First-principles data

According to rev-vdW-DF2, monoclinic AlBN2 (Pc, No. 7) (uniaxial [001] strain of +1%) has a volume of 9.1 Å³ per atom.
At the r²SCAN level, tetragonal AlHg3La (I4mm, No. 107) ((001) in-plane biaxial strain of -1%) shows a density of states within about 0.2 eV of the Fermi level of 0.397 states/eV per atom, an energy relative to the unstrained cell of 1.387 meV/atom and a mean in-plane stress, positive in tension of -0.906 GPa.
According to GGA-PBEsol, rhombohedral magnesium cyanamide (MgCN2) (R-3m, No. 166) ((0001) in-plane biaxial strain of -1%) has a volume of 10.6 Å³ per atom.
According to PET-OMat-S (machine-learned potential), tetragonal Au4Zr (I4/m, No. 87) has an elastic constant C44 of 51.99 GPa, a Poisson's ratio (Hill average) of 0.380, a longitudinal speed of sound in a polycrystal of 3.467 km/s, a transverse speed of sound in a polycrystal of 1.528 km/s and an elastic Debye temperature of 194.6 K.
At the DFT-LDA level, tetragonal AuNbTa (P4/nmm, No. 129) shows a formation energy of -0.14 eV per atom.
According to DFT-LDA, fluorite-type cobalt disilicide has a lowest optical phonon at the zone centre (negative if imaginary) of 342.4 cm⁻¹.
According to GGA-PBEsol, monoclinic LiAs3O8 (C2/m, No. 12) (remark: doubtful: two programs disagree under PBEsol) has a volume of 12.2 Å³ per atom.
At the GGA-PBEsol level, orthorhombic Zn3TeS2 (I212121, No. 24) ((001) in-plane biaxial strain of +3%) shows a lowest optical phonon at the zone centre (negative if imaginary) of 48.19 cm⁻¹.